| Formula | Space group | Case | Method | Remark | Result |
|---|---|---|---|---|---|
| Ru | P6_3/mmc | H trapped at a vacancy, H adjacent to 3 Ru | r2SCAN+rVV10 on rescaled r2SCAN geometries | - | ZPE-uncorrected E_bind(H_i–vacancy) with attraction taken as positive 0.52 eV; H–vacancy binding energy (relative to interstitial H, positive for attraction, with r2SCAN ZPE correction) 0.52 eV |
| NiSi | Pnma | H trapped at a vacancy of Ni, H next to 1 Ni and 1 Si | r2SCAN+rVV10 on rescaled r2SCAN geometries | not checked against measurements | ZPE-uncorrected E_bind(H_i–vacancy) with attraction taken as positive 0.35 eV; H–vacancy binding energy (relative to interstitial H, positive for attraction, with r2SCAN ZPE correction) 0.33 eV |
| ZrC | Fm-3m | H trapped at a vacancy of C, H next to 6 Zr | RPBE on rescaled r2SCAN geometries | not checked against measurements | ZPE-uncorrected E_bind(H_i–vacancy) with attraction taken as positive 1.58 eV; H–vacancy binding energy (relative to interstitial H, positive for attraction, with r2SCAN ZPE correction) 1.74 eV |
| W | Pm-3n | H trapped at a vacancy, lowest in energy of the symmetry-distinct W sites, H–W coordination number 4 | PBEsol on rescaled r2SCAN geometries | - | ZPE-uncorrected E_bind(H_i–vacancy) with attraction taken as positive 0.93 eV; H–vacancy binding energy (relative to interstitial H, positive for attraction, with r2SCAN ZPE correction) 1.02 eV |
| molybdenum silicide (Mo3Si) | Pm-3n | H trapped at a vacancy of Si, H adjacent to 3 Mo | PBEsol on rescaled r2SCAN geometries | not checked against measurements | ZPE-uncorrected E_bind(H_i–vacancy) with attraction taken as positive 1.38 eV; H–vacancy binding energy (relative to interstitial H, positive for attraction, with r2SCAN ZPE correction) 1.49 eV |
| Zr | P6_3/mmc | H trapped at a vacancy, H adjacent to 3 Zr | RPBE on rescaled r2SCAN geometries | - | ZPE-uncorrected E_bind(H_i–vacancy) with attraction taken as positive 0.25 eV; H–vacancy binding energy (relative to interstitial H, positive for attraction, with r2SCAN ZPE correction) 0.29 eV |
| Hf | P6_3/mmc | H trapped at a vacancy, H adjacent to 3 Hf | PBEsol on rescaled r2SCAN geometries | - | ZPE-uncorrected E_bind(H_i–vacancy) with attraction taken as positive 0.40 eV; H–vacancy binding energy (relative to interstitial H, positive for attraction, with r2SCAN ZPE correction) 0.40 eV |
| Ni | Fm-3m | H trapped at a vacancy, FM order, CN(H–Ni) = 5 | PBEsol on rescaled RPBE geometries | - | ZPE-uncorrected E_bind(H_i–vacancy) with attraction taken as positive 0.27 eV; energy released on trapping interstitial hydrogen at the vacancy (positive if exothermic, with RPBE zero-point correction) 0.28 eV |
| Mo3Al | Pm-3n | H trapped at a vacancy of Al, H next to 3 Mo | PBEsol on rescaled r2SCAN geometries | not checked against measurements | ZPE-uncorrected E_bind(H_i–vacancy) with attraction taken as positive 0.95 eV; H–vacancy binding energy (relative to interstitial H, positive for attraction, with r2SCAN ZPE correction) 1.00 eV |
| Mo | Im-3m | H trapped at a vacancy, H adjacent to 5 Mo | DFT (r2SCAN) | - | ZPE-uncorrected E_bind(H_i–vacancy) with attraction taken as positive 1.04 eV; E_bind(H_i–vacancy) incl. ZPE (attraction positive) 1.17 eV |
| RuO2 | P42/mnm | H trapped at a vacancy of Ru, H next to 1 O | RPBE on rescaled r2SCAN geometries | not checked against measurements; run without spin, though r2SCAN would give the crystal moments; it has a very soft mode at the vacancy, so its vibrations are rough | H–vacancy binding energy (relative to interstitial H, positive for attraction, with r2SCAN ZPE correction) 1.09 eV |
| Ti2CN | I4_1/amd | H trapped at a vacancy of C, H with 6 NN Ti, one host atom moved: N_N → N_C | PBEsol on rescaled r2SCAN geometries | not checked against measurements; the lone vacancy reconstructs, with one N atom moved from its own site to a site of C | ZPE-uncorrected E_bind(H_i–vacancy) with attraction taken as positive 2.09 eV; H–vacancy binding energy (relative to interstitial H, positive for attraction, with r2SCAN ZPE correction) 2.25 eV |
| intermetallic NbAl3 | I4/mmm | H trapped at a vacancy of Al, lowest-energy Al site, H coordinated by 2 Nb and 2 Al | DFT (r2SCAN) | not checked against measurements | ZPE-uncorrected E_bind(H_i–vacancy) with attraction taken as positive 0.85 eV |
| intermetallic OsAl | Pm-3m | H trapped at a vacancy of Os, H coordinated by 1 Os and 4 Al | RPBE on rescaled r2SCAN geometries | not checked against measurements | ZPE-uncorrected E_bind(H_i–vacancy) with attraction taken as positive 0.78 eV; H–vacancy binding energy (relative to interstitial H, positive for attraction, with r2SCAN ZPE correction) 0.83 eV |
| niobium nitride (Nb2N) | P-31m | H trapped at a vacancy of Nb, H coordinated by 3 Nb and 1 N | DFT (r2SCAN) | not checked against measurements | ZPE-uncorrected E_bind(H_i–vacancy) with attraction taken as positive 0.42 eV; E_bind(H_i–vacancy) incl. ZPE (attraction positive) 0.37 eV |
| niobium nitride (NbN) | P-6m2 | H trapped at a vacancy of Nb, H coordinated by 2 Nb and 4 N | PBEsol on rescaled r2SCAN geometries | not checked against measurements | ZPE-uncorrected E_bind(H_i–vacancy) with attraction taken as positive 0.76 eV; H–vacancy binding energy (relative to interstitial H, positive for attraction, with r2SCAN ZPE correction) 0.80 eV |
| tantalum boride (TaB2) | P6/mmm | H trapped at a vacancy of B, H coordinated by 3 Ta and 4 B | DFT (r2SCAN) | not checked against measurements; the real crystal is probably full of vacancies, unlike this ideal one | ZPE-uncorrected E_bind(H_i–vacancy) with attraction taken as positive 1.59 eV; E_bind(H_i–vacancy) incl. ZPE (attraction positive) 1.60 eV |
| titanium aluminum nitride (Ti2AlN) | P6_3/mmc | H trapped at a vacancy of N, H adjacent to 6 Ti | PBEsol on rescaled r2SCAN geometries | not checked against measurements | ZPE-uncorrected E_bind(H_i–vacancy) with attraction taken as positive 1.01 eV; H–vacancy binding energy (relative to interstitial H, positive for attraction, with r2SCAN ZPE correction) 1.02 eV |
| AuAl2 | Fm-3m | H trapped at a vacancy of Al, H next to 1 Au and 1 Al | RPBE on rescaled r2SCAN geometries | not checked against measurements | ZPE-uncorrected E_bind(H_i–vacancy) with attraction taken as positive 0.69 eV; H–vacancy binding energy (relative to interstitial H, positive for attraction, with r2SCAN ZPE correction) 0.71 eV |
| V2AlC | P63/mmc | H trapped at a vacancy of Al, H next to 3 V | DFT (r2SCAN) | not checked against measurements | ZPE-uncorrected E_bind(H_i–vacancy) with attraction taken as positive 1.09 eV; E_bind(H_i–vacancy) incl. ZPE (attraction positive) 1.06 eV |
| intermetallic RuAl | Pm-3m | H trapped at a vacancy of Ru, H adjacent to 1 Ru | r2SCAN+rVV10 on rescaled r2SCAN geometries | not checked against measurements | ZPE-uncorrected E_bind(H_i–vacancy) with attraction taken as positive 0.56 eV; H–vacancy binding energy (relative to interstitial H, positive for attraction, with r2SCAN ZPE correction) 0.62 eV |
| palladium silicide (Pd2Si) | P-62m | H trapped at a vacancy of Pd, lowest in energy of the symmetry-distinct Pd sites, H–Pd coordination number 2 | RPBE on rescaled r2SCAN geometries | not checked against measurements | ZPE-uncorrected E_bind(H_i–vacancy) with attraction taken as positive 0.33 eV; H–vacancy binding energy (relative to interstitial H, positive for attraction, with r2SCAN ZPE correction) 0.30 eV |
| V | Im-3m | H trapped at a vacancy, H next to 5 V | RPBE on rescaled r2SCAN geometries | run without spin, though r2SCAN would give the crystal moments | ZPE-uncorrected E_bind(H_i–vacancy) with attraction taken as positive 0.33 eV; H–vacancy binding energy (relative to interstitial H, positive for attraction, with r2SCAN ZPE correction) 0.40 eV |
| iridium silicide (IrSi) | Pnma | H trapped at a vacancy of Ir, H coordinated by 1 Ir and 1 Si | DFT (r2SCAN) | not checked against measurements | ZPE-uncorrected E_bind(H_i–vacancy) with attraction taken as positive 0.72 eV; E_bind(H_i–vacancy) incl. ZPE (attraction positive) 0.67 eV |
| Os | P6_3/mmc | H trapped at a vacancy, H adjacent to 3 Os | DFT (r2SCAN) | - | ZPE-uncorrected E_bind(H_i–vacancy) with attraction taken as positive 0.95 eV; E_bind(H_i–vacancy) incl. ZPE (attraction positive) 0.94 eV |
| intermetallic Ni3Al | Pm-3m | H trapped at a vacancy of Ni, H adjacent to 5 Ni | PBEsol on rescaled r2SCAN geometries | not checked against measurements; run without spin, though r2SCAN would give the crystal moments | ZPE-uncorrected E_bind(H_i–vacancy) with attraction taken as positive 0.24 eV; H–vacancy binding energy (relative to interstitial H, positive for attraction, with r2SCAN ZPE correction) 0.24 eV |
| zirconium nitride (ZrN) | Fm-3m | H trapped at a vacancy of Zr, H adjacent to 1 N | r2SCAN+rVV10 on rescaled r2SCAN geometries | not checked against measurements | ZPE-uncorrected E_bind(H_i–vacancy) with attraction taken as positive 0.65 eV; H–vacancy binding energy (relative to interstitial H, positive for attraction, with r2SCAN ZPE correction) 0.63 eV |
| titanium aluminum carbide (Ti2AlC) | P6_3/mmc | H trapped at a vacancy of Ti, H coordinated by 3 Ti, one Al displaced from its lattice site onto the Ti sublattice | PBEsol on rescaled r2SCAN geometries | not checked against measurements; the lone vacancy reconstructs, with one Al atom moved from its own site to a site of Ti | ZPE-uncorrected E_bind(H_i–vacancy) with attraction taken as positive 0.67 eV; H–vacancy binding energy (relative to interstitial H, positive for attraction, with r2SCAN ZPE correction) 0.71 eV |
| molybdenum phosphide (MoP) | P-6m2 | H trapped at a vacancy of Mo, H adjacent to 2 Mo | r2SCAN+rVV10 on rescaled r2SCAN geometries | not checked against measurements | ZPE-uncorrected E_bind(H_i–vacancy) with attraction taken as positive 0.50 eV; H–vacancy binding energy (relative to interstitial H, positive for attraction, with r2SCAN ZPE correction) 0.52 eV |
| NbC | Fm-3m | H trapped at a vacancy of C, H next to 6 Nb | PBEsol on rescaled r2SCAN geometries | not checked against measurements | ZPE-uncorrected E_bind(H_i–vacancy) with attraction taken as positive 2.16 eV; H–vacancy binding energy (relative to interstitial H, positive for attraction, with r2SCAN ZPE correction) 2.33 eV |
| TaN | P-62m | H trapped at a vacancy of N, H next to 5 Ta and 2 N | r2SCAN+rVV10 on rescaled r2SCAN geometries | not checked against measurements | ZPE-uncorrected E_bind(H_i–vacancy) with attraction taken as positive 0.73 eV; H–vacancy binding energy (relative to interstitial H, positive for attraction, with r2SCAN ZPE correction) 0.79 eV |
| intermetallic ScAl | Pm-3m | H trapped at a vacancy of Al, H coordinated by 1 Al and 4 Sc | DFT (r2SCAN) | not checked against measurements | ZPE-uncorrected E_bind(H_i–vacancy) with attraction taken as positive 0.67 eV; E_bind(H_i–vacancy) incl. ZPE (attraction positive) 0.65 eV |